Simulation summary

compound	case	theory	remark	result
wurtzite GaN doped with 50% Sc on the cation sites	(0001) film at -1% biaxial strain, one quasi-random Ga24Sc24N48 cell, single domain	DFT (r2SCAN)	not checked against measurements	elastic constant C11 269 GPa; elastic constant C12 148 GPa; elastic constant C13 130 GPa; elastic constant C33 183 GPa; elastic constant C44 75 GPa
cation-deficient wurtzite AlN with 2.08% of cation sites vacant to compensate Zr on 6.25% of cation sites	(0001) film at +2% biaxial strain, one quasi-random Al44Zr3N48 cell, single domain	DFT (r2SCAN)	not checked against measurements	elastic constant C11 337 GPa; elastic constant C12 115 GPa; elastic constant C13 108 GPa; elastic constant C33 267 GPa; elastic constant C44 122 GPa
Sn-substituted Pca2₁ ZrO2, 6.25% of cation sites	stress-free, one quasi-random Zr30Sn2O64 cell, single domain, axis 1 the long one and 3 along the polarization as counted from fluorite	hybrid DFT (HSE06)	not checked against measurements	elastic constant C11 285 GPa; elastic constant C22 388 GPa; elastic constant C33 381 GPa; elastic constant C23 119 GPa; elastic constant C13 67 GPa; elastic constant C12 105 GPa
wurtzite AlN with In on 16.7% of the cation sites	(0001) film at 0% biaxial strain, one quasi-random Al40In8N48 cell, single domain	r²SCAN+rVV10	not checked against measurements	elastic constant C11 365 GPa; elastic constant C12 135 GPa; elastic constant C13 106 GPa; elastic constant C33 361 GPa; elastic constant C44 104 GPa
wurtzite Al0.75Sc0.25N with Y on 16.7% of the cation sites	stress-free, one quasi-random Al28Sc12Y8N48 cell, single domain	DFT-LDA	not checked against measurements	elastic constant C11 264 GPa; elastic constant C12 152 GPa; elastic constant C13 135 GPa; elastic constant C33 178 GPa; elastic constant C44 90 GPa
wurtzite-type GaN with zinc substituted on 16.7% and germanium on 16.7% of the cation sites	stress-free, one quasi-random Ga32Zn8Ge8N48 cell, single domain	DFT (PBEsol)	not checked against measurements	elastic constant C11 324 GPa; elastic constant C12 124 GPa; elastic constant C13 92 GPa; elastic constant C33 361 GPa; elastic constant C44 85 GPa
wurtzite GaN with Gd on 16.7% of the cation sites	(0001) film at -3% biaxial strain, one quasi-random Ga40Gd8N48 cell, single domain	DFT (PBEsol)	not checked against measurements	elastic constant C11 297 GPa; elastic constant C12 154 GPa; elastic constant C13 120 GPa; elastic constant C33 322 GPa; elastic constant C44 58 GPa
wurtzite AlN doped with 16.7% Cr on the cation sites	stress-free, one quasi-random Al40Cr8N48 cell, single domain	r²SCAN+rVV10	not checked against measurements; the gap is narrow, which makes responses unsure	elastic constant C11 327 GPa; elastic constant C12 190 GPa; elastic constant C13 135 GPa; elastic constant C33 286 GPa; elastic constant C44 108 GPa